Computed values

F_O in amorphous In-Ga-Zn-O (In:Ga:Zn = 1:4:1), in place of an O atom that had three Ga nearest neighbors at 1.83, 1.87 and 1.97 Å / HSE06 (relaxed in HSE06) (remark: a learned potential made the glass; not checked against measurements; one site in one model) / reaction energy of filling the O vacancy (negative if favourable) (from ½F2, charge 0 when empty and +1 when filled, Fermi level at the conduction band minimum): -4.26 eV / reaction energy of filling the O vacancy (negative if favourable) (from ½F2, charge +2 when empty and +1 when filled, Fermi level at the conduction band minimum): -5.02 eV
Al(CH₃)₃/Cu(111) adsorption system / detailed balance with unit sticking on optB88-vdW//rev-vdW-DF2 (remark: the same calculation in rev-vdW-DF2 missed its lab check on binding energies) / log10 of the desorption rate constant in s⁻¹ (200 °C): 7.9 / log10 of the desorption rate constant in s⁻¹ (300 °C): 9.3 / log10 of the desorption rate constant in s⁻¹ (400 °C): 10.3
gas-phase CFBr₂ fragmenting into CFBr and atomic bromine / B2GP-PLYP-D3(BJ)//ωB97X-D3(BJ) (remark: not checked against measurements) / bond dissociation energy at 0 K: 1.97 eV
the reaction CH* + O* → OH* + C* on Ir(111) / rev-vdW-DF2 (remark: this method missed its lab check) / activation barrier from the separately adsorbed reactants: 1.93 eV
amorphous In-Zn-O with In:Zn = 5:1, O atom (neighbours In at 2.15 Å (which has 5 O), In at 2.19 Å (5 O), In at 2.23 Å (5 O), In at 2.62 Å (5 O); 1.94 Å from the defect) at an O vacancy (charge 0; the missing O was bonded to 4 In; nearest metals In at 2.0 Å, In at 2.1 Å, In at 2.3 Å, In at 2.4 Å and In at 3.5 Å) / LAK ΔSCF on r²SCAN geometries (remark: not checked against measurements; a learned potential made the glass; it may ionize in a larger cell) / core-level O 1s binding-energy shift (relative to its element's mean in the defect-free film): 0.16 eV
3C-SiC in F-43m, Bi on C's site, charge +1 / GGA-PBEsol / on-site force constant of Bi (in any direction): 25.0 eV/Å²
surface reaction CH₃NH* → CH₃N* + H* on the Al-terminated γ-TiAl(110) surface / rev-vdW-DF2 (remark: this method missed its lab check) / activation barrier from the adsorbed reactant: 0.80 eV
free-standing ZrO₂ slab (parent phase: monoclinic P21/c, orientation: (001), cation layers: 6), uncovered surfaces, 2×1 periodic cell / HSE06 on r²SCAN+rVV10 geometries (remark: not checked against measurements; the k-mesh can miss a band edge) / electron affinity (from the bulk band edge, mean of both faces): 3.85 eV
gas-phase reaction Zr(NiPr2)(OMe)3 → Zr(OMe)3 + NiPr2 / a collision-limit estimate on PBE0-D3(BJ) (remark: not checked against measurements) / log10 of an upper bound on the high-pressure rate constant in s⁻¹ (200 °C): -17.5 / log10 of an upper bound on the high-pressure rate constant in s⁻¹ (300 °C): -10.9 / log10 of an upper bound on the high-pressure rate constant in s⁻¹ (400 °C): -6.2
β-Si₃N₄, iridium dopant on a silicon site (Ir_{Si}), net spin moment: 0 μB for charge +1, 1 μB for charge 0 / r2SCAN meta-GGA (remark: this method missed its lab check) / transition level above valence band (+1/0): 1.16 eV / transition level below conduction band (+1/0): 3.83 eV
amorphous SiO2 with 4.1 OH per nm², reaction O-H* + Ru(tmm)(CO)3 → O-Ru(CO)3(tmm·H)* (Ru(tmm)(CO)3 = tricarbonyl(trimethylenemethane)ruthenium) at a full inhibitor layer of benzotriazole (bound by benzotriazole + OH* → C6H4N3* + H2O; 2.1 per nm²), 1.45 nm² cell, gas at 10 Pa / transition-state theory on optB88-vdW//r²SCAN+rVV10 (remark: not checked against measurements; one patch of a glass that a learned potential made; the slab has a lower form; with estimated vibrations) / log10 of the rate constant of the reaction from the adsorbed state in s⁻¹ (250 °C): -2.0
anatase-phase TiO₂(101) slab, bare at the start, after O → 2 Cl replacement at 2.6 O sites per nm², surface unit cell of 1.16 nm² / HSE06//r²SCAN+rVV10 / highest occupied level of the slab (relative to vacuum): -8.88 eV / lowest unoccupied level of the slab (relative to vacuum): -5.59 eV
silicon (100) surface in the 2×1 reconstruction with one hydrogen atom bonded to each dimer atom, surface Si atom (bonded to 3 Si, and to O of the adsorbate; level with the adsorbate-free surface's top heavy atom) beside reacted butanal (turned into C4H9O (with H from the slab, on Si)), adsorbate coverage of 0.85 per nm² / PBEsol ΔSCF on r²SCAN+rVV10 geometries (remark: other products may be lower) / core-level Si 2p3/2 binding energy (from the vacuum level of the adsorbate-free surface, calibrated to one measured line): 104.73 eV / core-level Si 2p3/2 binding-energy shift (relative to the substrate's own line): 0.74 eV
gadolinium- and germanium-doped Pca2_1 ZrO₂ with the two dopants on 12.5% and 6.25% of the cation sites respectively and 3.12% of the O sites vacant for charge compensation, cell relaxed to zero stress, single Zr₂₆Gd₄Ge₂O₆₂ SQS, all units switched together via the tetragonal structure / r²SCAN+rVV10 (remark: not checked against measurements; the polar phase is strongly distorted; the tetragonal structure is distorted; the reversed state isn't stable) / barrier to reach the tetragonal phase: 9.6 meV per formula unit
InGaZnO₄ in a low-density amorphous state at 4.75 g/cm³, Zn atom (bonded to 4 O; 3.66 Å from the defect) at interstitial H (charge -1; as a hydroxyl; nearest metals Ga at 2.5 Å, Zn at 2.7 Å, In at 2.8 Å, In at 3.1 Å and In at 3.1 Å) / LAK on r²SCAN geometries (remark: such values missed their lab check; a learned potential made the glass; metals trap two of the electrons, and in HSE06 such forms are almost never as stable as charge +1; includes a lasting rearrangement of the glass; the sign means little, as η is near 1) / quadrupole coupling C_Q of ⁶⁷Zn: 25.7 MHz
gaseous RuCl2Br⁺, triplet, cation of: bromodichlororuthenium / B2GP-PLYP-D3(BJ)//ωB97X-D3(BJ) (remark: the singlet is spin-contaminated, so the true gap is probably about twice this; a ground state's spin is unsure) / electronic energy of the singlet relative to the triplet: 0.35 eV